ordered In₀.₅Ga₀.₅As (Cm), -1.2% uniaxial strain along [100] / PBE / maximum first-shell bond length around arsenic: 2.674 Å / mean transverse normal strain: 0.314 %
ordered NbAs₀.₅P₀.₅ (Cm), +1% uniaxial strain along [001] / PBEsol / maximum first-shell bond length around arsenic: 2.620 Å / mean transverse normal strain: -0.334 %
ordered GaAs₀.₅Sb₀.₅ (Pmc2₁), -1% uniaxial strain along [100] / PBE / maximum first-shell bond length around arsenic: 2.520 Å / mean transverse normal strain: 0.214 %
Ga2AlAs3 (Imm2), +3% uniaxial strain along [010] / PBEsol / maximum first-shell bond length around arsenic: 2.491 Å / mean transverse normal strain: -0.751 %
Ba2Al4AsP3 (P21), -1% uniaxial strain along [100] / PBE / maximum first-shell bond length around arsenic: 2.569 Å / mean transverse normal strain: 0.365 %
Sn2AsBr (Amm2), -1.5% uniaxial strain along [100] / rev-vdW-DF2 / maximum first-shell bond length around arsenic: 2.643 Å / mean transverse normal strain: 0.487 %
MnAs (manganese monoarsenide) (Pnma), -0.5% biaxial strain in the (001) plane / PBEsol / maximum first-shell bond length around arsenic: 2.535 Å / (001) out-of-plane strain: 0.419 %
InGa₃As₃Sb (Cm), +4.5% uniaxial strain along [001] / r2SCAN / maximum first-shell bond length around arsenic: 2.635 Å / mean transverse normal strain: -0.975 %